Relaxed structures from a DFT study of a Ge vacancy near the interface of HfO2/SiO2 on Si0.75Ge0.25(001) strained to Si

They can include metastable forms and reference structures, such as a clean host or a free molecule. Learned potentials proposed many of the starting structures, and made any amorphous part.

A periodic cell (Ge21H4Hf33O130Si100), relaxed in r2SCAN:
288
Lattice="10.8885 0 0 0 10.8885 0 1.0626 -0.3853 38.1647" pbc="T T T"
O 2.929 2.739 0.084
O 8.358 8.132 0.13
Si 4.099 3.876 0.237
Si 9.527 9.261 0.214
Si 4.072 9.347 0.278
Si 1.643 1.785 0.374
Si 2.004 6.966 0.364
Si 7.255 6.976 0.402
Si 7.641 1.829 0.502
Si 9.352 3.59 0.603
Si 0.279 8.122 1.524
Ge 2.823 0.038 1.565
Si 8.581 0.055 1.649
Si 5.756 2.796 1.595
Ge 5.636 8.201 1.612
Si 3.095 5.415 1.75
Ge 8.35 5.384 1.745
Ge 0.278 2.781 1.998
Si 4.421 1.292 2.809
Ge 7.043 9.634 2.944
Si 9.88 6.736 2.959
Si 1.508 9.526 3.009
Si 6.942 4.113 3.149
Si 4.368 6.843 3.076
Si 9.811 1.279 3.208
Ge 2.042 3.963 3.506
Si 5.597 0.054 4.406
Si 8.36 2.716 4.418
Ge 8.424 8.13 4.363
Si 2.91 8.194 4.359
Si 0.267 -0.042 4.537
Si 0.282 5.42 4.463
Si 5.637 5.5 4.491
Si 4.018 4.135 5.447
Si 1.64 1.507 5.605
Si 6.952 1.401 5.736
Si 9.731 4.086 5.791
Si 7.018 6.839 5.813
Si 1.527 6.884 5.758
Si 9.705 9.528 5.773
Si 4.239 9.562 5.766
Ge 5.408 2.745 6.946
Ge 8.31 0.018 7.13
Si 2.865 0.105 7.069
Si 0.211 2.679 7.105
Ge 2.871 5.464 7.094
Si 8.368 5.465 7.149
Si 5.619 8.203 7.146
Ge 11.013 8.156 7.176
Ge 6.866 4.111 8.421
Si 4.217 1.383 8.505
Si 9.699 1.385 8.497
Si 1.496 4.096 8.493
Si 4.271 6.812 8.498
Si 6.961 9.545 8.543
Ge 1.53 9.597 8.494
Si 9.672 6.791 8.588
Si 5.625 0.05 9.88
Si 10.985 0.005 9.883
Ge 8.257 2.704 9.869
Si 2.897 2.797 9.859
Si 11.053 5.434 9.916
Si 5.577 5.465 9.901
Ge 2.905 8.175 9.906
Si 8.31 8.186 9.924
Si 1.5 1.401 11.098
Si 9.62 4.11 11.226
Si 4.316 9.566 11.239
Si 4.255 4.114 11.322
Si 1.512 6.805 11.292
Si 6.93 6.824 11.255
Si 9.648 9.546 11.328
Si 6.938 1.349 11.357
Ge 2.901 0.105 12.476
Ge 10.983 2.659 12.501
Si 5.605 2.734 12.733
Si 2.924 5.533 12.675
Ge 8.28 5.473 12.666
Ge 5.625 8.192 12.713
Si 11.046 8.177 12.654
Si 8.279 -0.02 12.763
Ge 1.499 4.068 13.846
Si 1.594 9.593 13.85
Si 4.23 1.331 14.044
Si 9.713 1.316 14.038
Si 6.932 4.097 14.139
Si 9.693 6.846 14.052
Si 4.186 6.907 14.163
Ge 6.984 9.521 14.318
Si 2.583 2.503 15.204
Si 10.865 5.207 15.207
Si 0.493 0.174 15.276
Si 8.66 2.962 15.304
Si 3.208 8.77 15.329
Si 5.795 5.756 15.43
Si 5.004 10.419 15.369
Si 8.21 7.833 15.609
O 1.512 1.377 15.719
O 9.764 4.099 15.78
O 7.018 6.752 15.864
H 0.747 5.814 16.313
O 8.138 2.188 16.65
O 3.018 3.302 16.551
O 11.141 10.248 16.688
H 5.243 -0.037 16.777
O 2.428 8.655 16.803
O 5.09 5.405 16.861
O 8.855 8.062 17.112
Si 1.231 9.368 17.661
O 6.446 3.541 18.046
Si 2.562 3.376 18.101
Si 7.833 2.709 18.151
O 1.038 3.972 18.22
O 10.003 5.906 18.16
Si 5.288 4.648 18.267
Si 9.75 7.496 18.352
O 11.179 8.254 18.364
O 9.2 3.462 18.641
O 2.653 1.899 18.729
O 3.798 4.212 18.773
Si 10.475 4.484 18.8
O 1.919 10.267 18.821
O 7.436 1.495 19.119
O 5.922 5.567 19.446
Si 2.038 0.755 19.672
O 8.982 7.739 19.791
O 11.429 1.277 20.052
O 6.648 10.071 20.147
Si 7.513 0.548 20.413
O 10.705 4.72 20.374
O 9.106 0.252 20.61
O 2.904 0.567 21.021
Si 6.374 5.182 20.957
Si 10.371 1.027 21.222
O 7.82 4.525 21.23
Si 9.184 7.985 21.386
Hf 5.989 8.793 21.474
O 5.276 4.149 21.596
O 6.374 6.652 21.667
O 7.053 1.216 21.804
O 3.244 5.75 21.831
O 10.358 8.942 21.751
Hf 9.705 4.457 21.988
O 10.017 2.411 22.068
O 4.139 8.223 22.052
O 9.309 6.572 22.238
O 7.846 8.565 22.219
O 2.845 3.134 22.326
O 1.542 7.687 22.32
Si 3.883 4.357 22.356
O 11.028 0.272 22.501
Si 3.006 7.176 22.54
O 5.383 10.27 22.74
Hf 3.137 1.024 22.932
O 11.283 4.802 23.308
Hf 0.684 9.226 23.29
Hf 7.572 6.626 23.495
O 2.577 9.951 23.45
Hf 6.57 0.842 23.695
O 4.889 1.943 23.746
O 1.587 1.802 23.892
O 3.835 4.589 24.014
O 6.463 4.997 23.988
Hf 10.43 1.531 24.124
O 8.852 4.854 24.114
O 8.402 1.97 24.173
O 3.338 7.198 24.215
O 5.872 7.603 24.207
Hf 1.839 3.817 24.335
Hf 4.431 9.186 24.294
O 11.454 7.821 24.828
Hf 10.423 6.023 24.895
O 10.637 10.595 24.905
O 8.721 7.439 24.951
O 6.219 10.137 25.054
O 3.714 0.317 25.232
Hf 7.496 3.596 25.181
Hf 5.034 5.911 25.154
O 10.998 3.059 25.426
O 1.374 5.47 25.627
O 6.572 1.662 25.706
Hf 4.534 2.183 25.882
O 2.711 3.001 26.063
O 5.58 3.998 26.102
Hf 2.15 7.304 26.176
O 3.713 8.757 26.197
O 6.696 6.261 26.496
O 3.753 6.01 26.677
O 8.605 9.757 26.688
O 9.787 5.985 26.773
Hf 6.821 -0.256 26.919
Hf 8.298 7.573 26.95
O 1.46 0.763 27.028
O 1.282 9.109 27.039
Hf 10.524 10.408 26.96
O 7.993 3.744 27.073
Hf 3.024 10.459 27.078
O 9.929 1.44 27.206
Hf 0.943 2.704 27.325
O 4.689 0.884 27.523
O 6.494 8.812 27.731
Hf 6.51 4.905 28.066
O 1.937 6.887 28.237
O 9.976 7.934 28.187
O 7.266 1.121 28.355
O 10.392 3.902 28.367
Hf 8.877 2.484 28.544
O 2.245 3.781 28.489
O 4.906 3.662 28.64
Hf 3.381 5.465 28.664
O 8.028 6.159 28.718
Hf 9.962 5.846 28.917
O 5.226 6.386 29.018
O 2.783 9.699 29.04
O 10.627 10.322 29.048
Hf 0.84 8.502 29.146
Hf 5.599 1.863 29.377
O 0.936 1.858 29.529
O 7.305 3.458 29.573
Hf 5.771 8.325 29.568
O 5.407 10.475 29.838
O 3.731 1.491 30.076
O 11.072 6.932 30.285
O 9.284 1.867 30.439
Hf 2.37 2.964 30.372
O 7.392 8.208 30.543
O 2.906 5.11 30.553
Hf 3.601 10.345 30.703
Hf 10.911 0.481 30.758
O 9.555 4.654 30.905
O 4.416 8.463 31.077
O 0.946 9.352 31.056
O 5.866 2.481 31.412
Hf 7.941 3.232 31.561
O 1.953 0.841 31.797
O 1.073 3.677 31.829
Si 10.594 4.496 32.123
Si 7.727 8.404 32.112
O 3.526 3.376 32.238
O 7.085 4.92 32.23
Hf 11.183 7.861 32.312
O 2.412 7.203 32.449
O 9.19 7.847 32.375
O 9.897 0.085 32.453
O 7.477 9.949 32.497
Hf 2.533 5.174 32.636
Si 4.848 2.586 32.688
O 7.828 1.704 32.807
O 11.253 5.807 32.789
O 6.52 7.583 32.928
O 3.223 9.824 32.895
Si 8.426 0.243 33.101
O 4.27 1.108 33.069
O 4.746 5.934 33.115
Si 2.758 0.463 33.184
O 9.776 3.588 33.23
Hf 4.07 7.94 33.152
Si 6.396 5.929 33.252
O 5.462 3.304 34.02
O 11.235 8.707 34.105
O 1.952 0.768 34.517
O 2.459 5.172 34.599
O 8.288 0.069 34.727
O 7.227 5.825 34.656
Si 10.01 3.438 34.888
O 3.453 7.571 35.017
O 11.532 2.884 35.229
O 8.814 2.52 35.428
O 9.682 4.914 35.444
O 9.294 7.464 35.407
O 3.514 2.534 35.511
Si 10.797 8.124 35.537
Si 1.978 1.967 35.623
Si 5.14 2.797 35.554
Si 8.524 6.054 35.619
Si 2.469 6.41 35.638
Si 7.842 1.251 35.735
O 6.228 1.571 35.706
O 11.855 6.961 35.911
O 5.471 3.809 36.792
O 10.858 9.203 36.784
O 1.861 1.325 37.11
O 2.858 5.806 37.106
O 7.898 5.978 37.116
O 8.206 0.805 37.237
H 5.674 9.563 37.194
H 10.942 3.643 37.457
O 4.046 7.813 38.056

A periodic cell (Ge21H4Hf33O130Si100), relaxed in r2SCAN:
288
Lattice="10.8885 0 0 0 10.8885 0 1.0626 -0.3853 38.1647" pbc="T T T"
O 2.817 2.729 0.075
Si 4.015 3.833 0.241
O 8.252 8.076 0.204
Si 9.416 9.216 0.244
Si 1.57 1.714 0.324
Si 1.965 7.036 0.317
Si 4.079 9.287 0.426
Si 7.454 1.762 0.529
Si 7.152 6.914 0.483
Si 9.044 3.568 0.607
Si 0.193 8.093 1.54
Ge 2.806 0.028 1.565
Si 5.626 2.72 1.635
Si 8.458 -0.003 1.676
Si 3.018 5.468 1.662
Ge 10.933 2.735 1.764
Ge 5.53 8.006 1.825
Ge 8.145 5.337 1.929
Si 4.224 1.379 2.968
Ge 1.565 4.135 3.021
Si 9.753 6.752 3.013
Si 1.49 9.5 2.97
Ge 6.984 9.55 3.023
Si 9.751 1.262 3.162
Si 6.689 4.011 3.314
Si 4.256 6.573 3.296
Si 5.591 0.045 4.379
Si 8.338 2.701 4.434
Si 3.161 2.949 4.372
Si 0.21 5.476 4.437
Ge 8.322 8.072 4.432
Si 2.903 8.186 4.382
Si 0.306 0.001 4.486
Si 5.024 4.834 4.969
Si 6.973 1.374 5.739
Si 1.73 1.51 5.711
Si 1.583 6.839 5.737
Si 9.755 9.519 5.737
Si 9.731 4.1 5.784
Si 6.84 6.626 5.786
Si 4.295 9.542 5.775
Ge 5.644 2.934 6.998
Ge 3.15 5.513 7.002
Ge 8.397 0.029 7.147
Si 3.005 0.114 7.115
Si 0.288 2.771 7.109
Si 5.709 8.2 7.147
Si 8.414 5.516 7.151
Ge 0.22 8.178 7.183
Si 1.686 4.158 8.423
Si 9.803 1.415 8.484
Si 4.352 1.492 8.472
Ge 7.047 4.157 8.529
Si 4.368 6.867 8.534
Ge 1.618 9.631 8.503
Si 7.045 9.558 8.539
Si 9.75 6.827 8.573
Si 11.078 0.042 9.895
Si 5.738 0.111 9.861
Ge 8.418 2.723 9.932
Si 3.002 2.841 9.856
Si 0.303 5.489 9.866
Si 5.683 5.512 9.941
Ge 2.992 8.229 9.934
Si 8.399 8.217 9.932
Si 1.603 1.444 11.096
Si 9.78 4.162 11.225
Si 4.424 9.63 11.233
Si 4.352 4.152 11.335
Si 1.603 6.845 11.295
Si 7.032 6.869 11.282
Si 9.734 9.581 11.332
Si 7.043 1.38 11.367
Ge 3.001 0.152 12.482
Ge 11.105 2.699 12.521
Si 5.705 2.77 12.741
Ge 8.399 5.51 12.666
Si 3.016 5.572 12.682
Ge 5.722 8.248 12.721
Si 11.135 8.213 12.661
Si 8.372 0.012 12.78
Si 1.689 9.632 13.844
Ge 1.599 4.115 13.872
Si 9.806 1.36 14.038
Si 4.327 1.372 14.058
Si 7.035 4.137 14.135
Si 9.787 6.886 14.07
Si 4.274 6.956 14.16
Ge 7.07 9.566 14.338
Si 2.671 2.536 15.218
Si 10.954 5.244 15.23
Si 0.579 0.205 15.271
Si 8.747 2.997 15.315
Si 3.291 8.808 15.338
Si 5.877 5.792 15.425
Si 5.088 10.46 15.389
Si 8.287 7.869 15.616
O 1.603 1.401 15.719
O 9.852 4.131 15.794
O 7.097 6.785 15.871
H 0.832 5.848 16.34
O 8.209 2.216 16.65
O 3.082 3.326 16.575
O 11.211 10.27 16.674
H 5.323 0.005 16.797
O 5.153 5.43 16.845
O 2.497 8.682 16.804
O 8.924 8.103 17.117
Si 1.294 9.394 17.658
O 6.493 3.563 18.026
Si 2.611 3.409 18.119
Si 7.88 2.734 18.15
O 1.087 4.006 18.233
O 10.056 5.936 18.162
Si 5.34 4.674 18.255
Si 9.809 7.527 18.359
O 11.241 8.281 18.365
O 9.242 3.493 18.644
O 2.695 1.937 18.757
O 3.849 4.253 18.774
Si 10.519 4.513 18.809
O 1.975 10.301 18.813
O 7.472 1.521 19.116
O 5.973 5.588 19.435
Si 2.071 0.781 19.68
O 9.027 7.766 19.789
O 0.565 1.288 20.045
O 6.664 10.094 20.14
Si 7.533 0.568 20.411
O 10.734 4.749 20.383
O 9.127 0.271 20.608
O 2.928 0.582 21.031
Si 6.389 5.201 20.956
Si 10.394 1.045 21.216
O 7.831 4.542 21.238
Si 9.197 8.006 21.388
Hf 5.995 8.816 21.467
O 5.279 4.174 21.584
O 6.38 6.673 21.663
O 7.067 1.233 21.801
O 3.245 5.769 21.823
O 10.361 8.97 21.764
Hf 9.718 4.477 21.99
O 4.147 8.24 22.046
O 10.032 2.429 22.06
O 9.317 6.592 22.236
O 7.851 8.583 22.209
O 2.85 3.15 22.321
Si 3.885 4.376 22.347
O 1.547 7.71 22.314
O 11.055 0.295 22.496
Si 3.01 7.195 22.533
O 5.394 10.285 22.737
Hf 3.141 1.044 22.944
O 11.289 4.824 23.31
Hf 0.693 9.245 23.294
Hf 7.575 6.643 23.491
O 2.586 9.966 23.451
Hf 6.575 0.861 23.692
O 4.894 1.96 23.744
O 1.589 1.827 23.897
O 3.836 4.609 24.006
O 6.465 5.016 23.982
Hf 10.432 1.55 24.117
O 8.855 4.871 24.109
O 8.405 1.989 24.166
O 3.341 7.215 24.209
O 5.876 7.621 24.204
Hf 1.844 3.839 24.339
Hf 4.436 9.202 24.291
O 11.456 7.835 24.826
Hf 10.421 6.039 24.899
O 10.632 10.613 24.895
O 8.72 7.454 24.951
Hf 5.033 5.929 25.148
O 6.216 10.156 25.053
O 3.71 0.34 25.228
Hf 7.497 3.613 25.177
O 10.992 3.079 25.421
O 1.372 5.486 25.633
O 6.575 1.678 25.705
Hf 4.534 2.199 25.886
O 2.711 3.017 26.062
O 5.58 4.016 26.09
Hf 2.149 7.321 26.178
O 3.709 8.777 26.194
O 6.689 6.276 26.49
O 3.751 6.025 26.672
O 8.599 9.768 26.685
O 9.778 5.996 26.773
Hf 6.816 -0.245 26.919
Hf 8.289 7.585 26.949
O 1.45 0.778 27.014
O 1.272 9.121 27.037
Hf 10.517 10.426 26.952
O 7.984 3.757 27.072
Hf 3.013 10.474 27.075
O 9.915 1.456 27.2
Hf 0.926 2.716 27.32
O 4.685 0.89 27.519
O 6.488 8.821 27.728
Hf 6.496 4.915 28.055
O 1.934 6.903 28.238
O 9.959 7.938 28.193
O 7.255 1.133 28.353
O 10.377 3.914 28.37
Hf 8.864 2.495 28.548
O 2.227 3.785 28.483
O 4.893 3.666 28.612
Hf 3.365 5.467 28.658
O 8.008 6.169 28.714
Hf 9.939 5.852 28.921
O 5.208 6.387 29.013
O 2.758 9.72 29.04
O 10.607 10.33 29.035
Hf 0.817 8.507 29.149
Hf 5.584 1.879 29.368
O 0.901 1.865 29.511
O 7.282 3.466 29.573
Hf 5.747 8.326 29.557
O 5.398 10.485 29.83
O 3.712 1.507 30.056
O 11.052 6.928 30.284
O 9.257 1.872 30.441
Hf 2.334 2.962 30.365
O 2.888 5.104 30.545
O 7.353 8.183 30.546
Hf 10.876 0.483 30.75
Hf 3.597 10.363 30.691
O 9.513 4.655 30.913
O 4.39 8.47 31.065
O 0.883 9.352 31.058
O 5.829 2.501 31.405
Hf 7.905 3.236 31.568
O 1.924 0.849 31.754
O 1.033 3.681 31.819
Si 10.552 4.492 32.131
Si 7.682 8.385 32.115
O 3.477 3.37 32.237
O 7.053 4.914 32.269
Hf 11.133 7.86 32.318
O 9.857 0.079 32.442
O 2.365 7.205 32.425
O 9.142 7.821 32.374
O 7.438 9.935 32.481
Hf 2.49 5.175 32.624
Si 4.807 2.589 32.679
O 7.783 1.691 32.792
O 11.209 5.804 32.794
O 6.475 7.575 32.94
O 3.172 9.827 32.871
O 4.233 1.101 33.035
Si 8.384 0.231 33.089
Si 2.715 0.469 33.149
O 4.691 5.933 33.111
Hf 4.02 7.943 33.135
O 9.738 3.569 33.232
Si 6.34 5.923 33.277
O 5.41 3.297 34.019
O 11.138 8.692 34.121
O 1.874 0.79 34.452
O 2.407 5.17 34.586
O 8.236 0.047 34.712
O 7.121 5.82 34.708
Si 9.94 3.418 34.898
O 3.368 7.588 34.987
O 11.463 2.879 35.264
O 8.747 2.486 35.426
O 9.585 4.894 35.435
O 9.196 7.437 35.44
O 3.451 2.522 35.489
Si 5.08 2.771 35.545
Si 10.7 8.095 35.548
Si 1.916 1.948 35.596
Si 2.397 6.419 35.611
Si 7.772 1.215 35.728
O 6.158 1.536 35.677
Si 8.43 6.026 35.664
O 11.772 6.934 35.892
O 5.413 3.762 36.799
O 10.748 9.15 36.814
O 1.827 1.226 37.043
O 2.81 5.848 37.08
O 8.099 0.75 37.231
O 7.838 5.921 37.175
H 5.941 9.411 37.442
H 10.489 3.768 37.466
O 4.002 7.878 38.018

A periodic cell (Ge21H4Hf33O130Si100), relaxed in r2SCAN:
288
Lattice="10.8885 0 0 0 10.8885 0 1.0626 -0.3853 38.1647" pbc="T T T"
O 2.955 2.796 0.105
O 8.315 8.168 0.112
Si 9.507 9.275 0.196
Si 3.972 9.408 0.248
Si 4.111 3.963 0.26
Si 2.009 6.931 0.386
Si 7.163 7.053 0.364
Si 7.589 1.838 0.496
Si 1.597 2.017 0.503
Si 9.252 3.605 0.596
Ge 2.727 0.097 1.526
Si 0.246 8.102 1.486
Si 8.594 0.086 1.625
Si 5.733 2.795 1.581
Ge 5.577 8.281 1.597
Ge 8.228 5.422 1.681
Si 3.039 5.372 1.823
Ge 0.193 3.153 2.183
Si 4.317 1.362 2.828
Si 9.795 6.737 2.882
Ge 7.064 9.648 2.914
Si 4.356 6.833 3.029
Si 1.493 9.506 2.959
Si 6.919 4.096 3.132
Si 9.819 1.359 3.15
Si 0.189 5.13 4.052
Ge 2.983 2.824 4.197
Si 5.583 0.008 4.336
Si 2.893 8.143 4.306
Ge 8.427 8.146 4.312
Si 0.254 -0.037 4.441
Si 8.312 2.672 4.407
Si 5.665 5.519 4.465
Si 1.52 6.625 5.492
Si 6.944 1.319 5.709
Si 1.604 1.424 5.684
Si 4.269 4.135 5.704
Si 9.72 4.053 5.697
Si 4.249 9.504 5.71
Si 9.75 9.503 5.728
Si 7.055 6.84 5.786
Ge 11.073 8.005 6.996
Si 2.957 0.047 7.074
Ge 8.345 -0.034 7.097
Si 0.2 2.712 7.091
Ge 5.588 2.684 7.081
Ge 2.873 5.453 7.078
Si 8.416 5.452 7.102
Si 5.642 8.18 7.12
Ge 1.547 9.497 8.391
Si 9.729 1.345 8.463
Si 4.265 1.351 8.531
Si 1.528 4.079 8.489
Ge 6.987 4.1 8.465
Si 4.288 6.795 8.473
Si 9.723 6.769 8.533
Si 6.989 9.513 8.521
Si 11.024 -0.065 9.813
Si 5.672 0.011 9.886
Ge 8.345 2.676 9.888
Si 2.923 2.767 9.854
Si 5.61 5.439 9.876
Si 11.084 5.421 9.898
Ge 2.943 8.162 9.88
Si 8.351 8.151 9.886
Si 1.53 1.341 11.06
Si 9.685 4.088 11.235
Si 6.967 6.794 11.23
Si 4.35 9.537 11.235
Si 6.987 1.325 11.346
Si 4.293 4.088 11.305
Si 1.548 6.789 11.269
Si 9.683 9.514 11.293
Ge 2.935 0.078 12.466
Ge 11.034 2.611 12.486
Si 11.079 8.152 12.634
Si 8.322 -0.052 12.744
Si 5.643 2.709 12.718
Ge 8.312 5.444 12.654
Si 2.961 5.512 12.653
Ge 5.662 8.155 12.697
Ge 1.542 4.036 13.825
Si 1.623 9.567 13.839
Si 4.266 1.309 14.032
Si 9.744 1.289 14.027
Si 9.725 6.822 14.037
Si 6.962 4.073 14.133
Si 4.216 6.883 14.152
Ge 7.019 9.491 14.297
Si 2.62 2.483 15.197
Si 10.899 5.175 15.184
Si 0.524 0.15 15.264
Si 8.688 2.934 15.297
Si 3.237 8.75 15.322
Si 5.821 5.734 15.425
Si 5.04 10.393 15.35
Si 8.242 7.808 15.599
O 1.548 1.352 15.698
O 9.797 4.07 15.76
O 7.05 6.726 15.85
H 0.782 5.778 16.291
O 8.168 2.166 16.646
O 3.034 3.28 16.551
O 11.171 10.232 16.679
H 5.286 -0.063 16.757
O 2.462 8.649 16.8
O 5.108 5.399 16.856
O 8.881 8.046 17.101
Si 1.259 9.356 17.659
O 6.47 3.537 18.016
Si 7.852 2.699 18.145
Si 2.577 3.361 18.102
O 1.057 3.966 18.225
O 10.026 5.896 18.152
Si 5.308 4.635 18.26
Si 9.773 7.485 18.348
O 11.204 8.24 18.354
O 9.217 3.454 18.632
O 2.655 1.885 18.733
O 3.82 4.192 18.765
Si 10.492 4.476 18.803
O 1.934 10.257 18.825
O 7.44 1.498 19.123
O 5.936 5.547 19.444
Si 2.04 0.745 19.681
O 9.004 7.736 19.785
O 11.427 1.261 20.057
O 6.64 10.078 20.154
Si 7.508 0.553 20.422
O 10.706 4.714 20.377
O 9.101 0.254 20.621
O 2.901 0.567 21.034
Si 6.37 5.18 20.966
Si 10.368 1.027 21.231
O 7.815 4.525 21.244
Si 9.187 7.987 21.384
Hf 5.981 8.801 21.485
O 5.267 4.154 21.606
O 6.365 6.655 21.666
O 7.046 1.225 21.809
O 3.238 5.756 21.841
O 10.356 8.947 21.755
Hf 9.703 4.46 21.995
O 10.014 2.414 22.071
O 4.13 8.231 22.051
O 9.307 6.575 22.238
O 7.844 8.565 22.211
O 2.837 3.14 22.337
O 1.534 7.693 22.331
Si 3.875 4.364 22.369
O 11.022 0.276 22.514
Si 3 7.184 22.547
O 5.378 10.277 22.749
Hf 3.127 1.033 22.947
O 11.274 4.808 23.318
Hf 0.677 9.231 23.3
Hf 7.565 6.633 23.496
O 2.569 9.957 23.462
Hf 6.56 0.855 23.703
O 4.878 1.953 23.754
O 1.575 1.812 23.904
O 3.825 4.597 24.027
O 6.454 5.009 24.002
Hf 10.419 1.539 24.136
O 8.843 4.862 24.119
O 8.392 1.981 24.181
O 3.333 7.208 24.222
O 5.866 7.615 24.207
Hf 4.423 9.198 24.306
Hf 1.829 3.827 24.351
O 11.44 7.83 24.837
Hf 10.41 6.031 24.907
O 10.624 10.606 24.92
O 8.705 7.445 24.96
O 6.206 10.152 25.064
O 3.701 0.333 25.241
Hf 7.485 3.607 25.195
Hf 5.025 5.926 25.166
O 10.985 3.067 25.439
O 1.361 5.481 25.637
O 6.56 1.677 25.717
Hf 4.52 2.198 25.896
O 2.696 3.012 26.078
O 5.567 4.012 26.116
Hf 2.138 7.317 26.186
O 3.698 8.771 26.205
O 6.675 6.28 26.514
O 3.739 6.023 26.685
O 8.587 9.765 26.701
O 9.771 5.996 26.783
Hf 6.81 -0.239 26.93
O 1.443 0.776 27.046
Hf 8.283 7.583 26.963
O 1.269 9.124 27.048
Hf 10.507 10.418 26.977
O 7.974 3.761 27.087
Hf 3.009 10.474 27.09
O 9.907 1.45 27.223
Hf 0.924 2.716 27.342
O 4.666 0.904 27.538
O 6.459 8.843 27.748
Hf 6.49 4.921 28.086
O 1.922 6.901 28.242
O 9.965 7.95 28.191
O 7.239 1.132 28.377
O 10.371 3.913 28.382
O 2.222 3.798 28.502
Hf 8.853 2.496 28.559
O 4.883 3.683 28.663
Hf 3.367 5.478 28.675
O 8.017 6.171 28.729
Hf 9.95 5.862 28.93
O 5.204 6.412 29.031
O 2.778 9.713 29.049
O 10.613 10.335 29.067
Hf 0.834 8.52 29.154
Hf 5.566 1.866 29.405
O 0.92 1.872 29.554
O 7.282 3.471 29.586
Hf 5.721 8.364 29.582
O 5.363 10.512 29.875
O 3.691 1.511 30.105
O 11.058 6.958 30.293
Hf 2.344 2.996 30.392
O 9.266 1.886 30.452
O 7.354 8.234 30.535
O 2.874 5.141 30.56
Hf 3.544 10.371 30.743
Hf 10.892 0.501 30.779
O 9.536 4.679 30.917
O 4.379 8.5 31.108
O 0.969 9.38 31.062
O 5.84 2.49 31.434
Hf 7.918 3.256 31.571
O 1.05 3.707 31.85
O 1.913 0.868 31.866
Si 10.57 4.526 32.142
Si 7.699 8.433 32.102
O 3.509 3.41 32.242
O 7.042 4.946 32.203
Hf 11.166 7.889 32.314
O 9.17 7.889 32.357
O 9.87 0.092 32.461
O 2.39 7.234 32.47
O 7.444 9.978 32.484
Hf 2.516 5.205 32.65
Si 4.821 2.612 32.712
O 7.814 1.729 32.815
O 11.226 5.841 32.802
O 6.496 7.61 32.921
O 3.194 9.857 32.953
Si 8.396 0.261 33.104
O 4.231 1.147 33.113
O 4.716 5.964 33.115
O 9.745 3.624 33.247
Si 6.367 5.955 33.234
Hf 4.043 7.973 33.184
Si 2.724 0.495 33.256
O 5.434 3.339 34.037
O 11.232 8.728 34.106
O 1.952 0.797 34.62
O 2.437 5.186 34.609
O 7.215 5.84 34.622
O 8.246 0.081 34.725
Si 9.979 3.463 34.906
O 3.438 7.576 35.045
O 11.506 2.925 35.242
O 8.792 2.527 35.434
O 9.284 7.484 35.38
O 9.641 4.933 35.471
Si 10.786 8.138 35.531
O 3.494 2.584 35.557
Si 5.123 2.837 35.579
Si 8.492 6.087 35.602
Si 7.81 1.263 35.738
O 6.201 1.599 35.714
Si 1.954 2.037 35.696
Si 2.452 6.414 35.662
O 11.839 6.974 35.922
O 5.48 3.855 36.801
O 10.841 9.223 36.77
O 2.836 5.787 37.121
O 7.823 6.057 37.077
O 8.176 0.795 37.231
O 1.796 1.529 37.24
H 5.615 9.559 37.153
H 10.89 3.637 37.465
O 4.018 7.798 38.063
